DFT results

Formula; Space group; Method; Remark; Energy of mixing from Ti3AlC and La3AlC in the Pm-3m structure [meV/atom]
La5TiAl2C2; I4/mmm, No. 139; r²SCAN; doubtful: the cell and its end members may not have kept one structure; 96.10